DFT results

Calculations on Nb substituting for Sn in CaSnO3 (space group Pnma) (1 in 8) with DFT (PBEsol) yield a substitution energy E_sub of -2.66 eV.
With BEEF-vdW, we obtain for a sodium-for-vanadium substitution (7-fold site) in tetragonal V5S4 (space group I4/m, no. 87) (sublattice concentration 1/15) (remark: doubtful: it includes the strain energy of another functional's geometry) a substitution energy E_sub of 1.48 eV.
Calculations on S substituting for Sb in CaZnSbH (space group R3m) (1 in 8) with optB88-vdW (remark: doubtful: it includes the strain energy of another functional's geometry) yield a substitution energy E_sub of -0.58 eV.
Calculations on a sodium-for-silicon substitution in zircon-type ZrSiO4 (sublattice concentration 1/6) with r2SCAN meta-GGA yield a substitution energy E_sub of 12.09 eV.
Calculations on Lu substituting for Hf in rock-salt HfN (space group Fm-3m) (1 in 27) with HSE06 hybrid DFT (remark: doubtful) yield a substitution energy E_sub of -0.33 eV.
Calculations on an osmium-for-iron substitution in trigonal Ba3RuFe2O9 (space group P-3m1, no. 164) (sublattice concentration 1/4) with r2SCAN+rVV10 yield a substitution energy E_sub of 0.64 eV.
Calculations on a silver-for-magnesium substitution in tetragonal SrMg2PtGe (space group I4mm, no. 107) (sublattice concentration 1/10) with DFT (PBEsol) yield a substitution energy E_sub of 0.66 eV.
With DFT (PBEsol), we obtain for an aluminum-for-tin substitution in orthorhombic Zr3SnN (space group Cmcm, no. 63) (sublattice concentration 1/6) a substitution energy E_sub of 0.40 eV.